{"formula": "delta-TaN", "sg": "Fm-3m", "xc": "r²SCAN", "stiffness matrix element C11 [GPa]": 778, "stiffness matrix element C12 [GPa]": 142, "stiffness matrix element C44 [GPa]": 50.5}
{"formula": "In2O3 (diindium trioxide)", "sg": "C2/m", "xc": "r²SCAN", "remark": "elastically unstable", "stiffness matrix element C44 [GPa]": 53.9, "stiffness matrix element C55 [GPa]": 37.2, "stiffness matrix element C66 [GPa]": -8.3, "stiffness matrix element C15 [GPa]": 11.2, "stiffness matrix element C25 [GPa]": -7.0, "stiffness matrix element C35 [GPa]": -20.3}
{"formula": "AlNbZrC", "sg": "P-6m2", "xc": "r²SCAN", "stiffness matrix element C11 [GPa]": 299, "stiffness matrix element C12 [GPa]": 88.9, "stiffness matrix element C13 [GPa]": 98.1, "stiffness matrix element C33 [GPa]": 265, "stiffness matrix element C44 [GPa]": 119}
{"formula": "Sc6SbP3S2", "sg": "C2/m", "xc": "r²SCAN", "stiffness matrix element C46 [GPa]": -6.0}
{"formula": "Ga2Ba2Ge", "sg": "C2/m", "xc": "r²SCAN", "stiffness matrix element C44 [GPa]": 33.6, "stiffness matrix element C55 [GPa]": 22.1, "stiffness matrix element C66 [GPa]": 24.6, "stiffness matrix element C15 [GPa]": 0.1, "stiffness matrix element C25 [GPa]": 5.7, "stiffness matrix element C35 [GPa]": -17.0}
{"formula": "In7AlSb8", "sg": "F-43m", "xc": "r2SCAN+rVV10", "stiffness matrix element C11 [GPa]": 68.1, "stiffness matrix element C12 [GPa]": 36.9, "stiffness matrix element C44 [GPa]": 30.8}
{"formula": "Cd(IO3)2 (cadmium(II) iodate)", "sg": "P2_12_12_1", "xc": "r2SCAN+rVV10", "stiffness matrix element C11 [GPa]": 69.3, "stiffness matrix element C12 [GPa]": 37.8, "stiffness matrix element C13 [GPa]": 29.3, "stiffness matrix element C22 [GPa]": 65.4, "stiffness matrix element C23 [GPa]": 35.5, "stiffness matrix element C33 [GPa]": 66.4}
{"formula": "C7H8AuBrN2", "sg": "P-1", "xc": "r2SCAN+rVV10", "stiffness matrix element C11 [GPa]": 25.4, "stiffness matrix element C12 [GPa]": 1.9, "stiffness matrix element C13 [GPa]": 9.9, "stiffness matrix element C22 [GPa]": 21.7, "stiffness matrix element C23 [GPa]": 8.7, "stiffness matrix element C33 [GPa]": 27.5}
{"formula": "RuNbB", "sg": "Pmma", "xc": "r²SCAN", "stiffness matrix element C44 [GPa]": 205, "stiffness matrix element C55 [GPa]": 172, "stiffness matrix element C66 [GPa]": 192}
{"formula": "ZnMn4Zr5", "sg": "P4/mmm", "xc": "r²SCAN", "stiffness matrix element C11 [GPa]": 164, "stiffness matrix element C12 [GPa]": 34.8, "stiffness matrix element C13 [GPa]": 71.0, "stiffness matrix element C33 [GPa]": 120, "stiffness matrix element C44 [GPa]": 69.7, "stiffness matrix element C66 [GPa]": 38.5}
{"formula": "olivine iron thiosilicate", "xc": "r²SCAN", "stiffness matrix element C11 [GPa]": 112, "stiffness matrix element C12 [GPa]": 44.2, "stiffness matrix element C13 [GPa]": 42.3, "stiffness matrix element C22 [GPa]": 115, "stiffness matrix element C23 [GPa]": 38.4, "stiffness matrix element C33 [GPa]": 160}
{"formula": "Al2Sc6CN", "sg": "Fm-3m", "xc": "r²SCAN", "stiffness matrix element C11 [GPa]": 238, "stiffness matrix element C12 [GPa]": 47.7, "stiffness matrix element C44 [GPa]": 91.3}
{"formula": "Co3ZnF8", "sg": "C222", "xc": "r2SCAN+U", "stiffness matrix element C44 [GPa]": 15.8, "stiffness matrix element C55 [GPa]": 27.2, "stiffness matrix element C66 [GPa]": 24.4}
{"formula": "Fe2TiV3P6O24", "sg": "P1", "xc": "r2SCAN+U", "stiffness matrix element C11 [GPa]": 189, "stiffness matrix element C12 [GPa]": 132, "stiffness matrix element C13 [GPa]": 104, "stiffness matrix element C22 [GPa]": 197, "stiffness matrix element C23 [GPa]": 111, "stiffness matrix element C33 [GPa]": 231}
{"formula": "Cu2CoLa4", "sg": "C2/m", "xc": "r²SCAN", "stiffness matrix element C11 [GPa]": 60.1, "stiffness matrix element C12 [GPa]": 35.9, "stiffness matrix element C13 [GPa]": 30.0, "stiffness matrix element C22 [GPa]": 59.3, "stiffness matrix element C23 [GPa]": 43.0, "stiffness matrix element C33 [GPa]": 48.2}
{"formula": "GaZn2BaSi", "sg": "I4mm", "xc": "r²SCAN", "stiffness matrix element C11 [GPa]": 106, "stiffness matrix element C12 [GPa]": 32.7, "stiffness matrix element C13 [GPa]": 42.6, "stiffness matrix element C33 [GPa]": 95.3, "stiffness matrix element C44 [GPa]": 58.7, "stiffness matrix element C66 [GPa]": 40.3}
{"formula": "ErLaS3", "sg": "P2_1/m", "xc": "r²SCAN", "stiffness matrix element C46 [GPa]": -2.6}
{"formula": "ordered Hf0.5Zr1.5Sb", "sg": "P-4m2", "xc": "r²SCAN", "stiffness matrix element C11 [GPa]": 143, "stiffness matrix element C12 [GPa]": 116, "stiffness matrix element C13 [GPa]": 83.1, "stiffness matrix element C33 [GPa]": 205, "stiffness matrix element C44 [GPa]": 18.3, "stiffness matrix element C66 [GPa]": 96.6}
{"formula": "RuRh2Ba3O9", "sg": "R3m", "xc": "r²SCAN", "stiffness matrix element C11 [GPa]": 191, "stiffness matrix element C12 [GPa]": 71.8, "stiffness matrix element C13 [GPa]": 66.2, "stiffness matrix element C33 [GPa]": 188, "stiffness matrix element C44 [GPa]": 30.8, "stiffness matrix element C14 [GPa]": 1.5}
{"formula": "Sc5Si4", "sg": "Pnma", "xc": "r²SCAN", "stiffness matrix element C11 [GPa]": 173, "stiffness matrix element C12 [GPa]": 46.1, "stiffness matrix element C13 [GPa]": 56.2, "stiffness matrix element C22 [GPa]": 173, "stiffness matrix element C23 [GPa]": 60.7, "stiffness matrix element C33 [GPa]": 173}
{"formula": "Sn2Sc6CN", "sg": "P4/mmm", "xc": "r²SCAN", "stiffness matrix element C11 [GPa]": 232, "stiffness matrix element C12 [GPa]": 51.4, "stiffness matrix element C13 [GPa]": 51.7, "stiffness matrix element C33 [GPa]": 234, "stiffness matrix element C44 [GPa]": 84.0, "stiffness matrix element C66 [GPa]": 83.8}
{"formula": "SnIn5Sr3Ba2", "sg": "P-6m2", "xc": "r²SCAN", "stiffness matrix element C11 [GPa]": 52.4, "stiffness matrix element C12 [GPa]": 24.0, "stiffness matrix element C13 [GPa]": 17.5, "stiffness matrix element C33 [GPa]": 68.0, "stiffness matrix element C44 [GPa]": 17.3}
{"formula": "PdCa3P2", "sg": "Pnma", "xc": "r²SCAN", "stiffness matrix element C11 [GPa]": 116, "stiffness matrix element C12 [GPa]": 36.8, "stiffness matrix element C13 [GPa]": 39.7, "stiffness matrix element C22 [GPa]": 127, "stiffness matrix element C23 [GPa]": 36.8, "stiffness matrix element C33 [GPa]": 67.7}
{"formula": "AgGa9Al2", "sg": "C2/m", "xc": "r²SCAN", "stiffness matrix element C44 [GPa]": 23.2, "stiffness matrix element C55 [GPa]": 29.0, "stiffness matrix element C66 [GPa]": 26.0, "stiffness matrix element C15 [GPa]": 12.8, "stiffness matrix element C25 [GPa]": 7.4, "stiffness matrix element C35 [GPa]": 5.2}